Task: estimate the r2SCAN meta-GGA result for an O atom (bonded to 1 In and 2 Ga; 3.24 Å from the defect) at an O vacancy (charge 0; the missing O was bonded to 1 In, 1 Ga and 2 Zn; nearest metals Zn at 1.4 Å, Zn at 1.7 Å, In at 2.3 Å, Ga at 2.7 Å and Ga at 3.1 Å) in a-InGaZnO₄ model prepared by cooling at 3 K/ps (remark: not checked against measurements; a learned potential made the glass; includes a lasting rearrangement of the glass; with the core hole its sign may differ).
Answer: initial-state chemical shift of the O 1s binding energy from its mean in the defect-free film 0.48 eV and initial-state ΔBE(O 1s) vs. the same atom without the defect 0.23 eV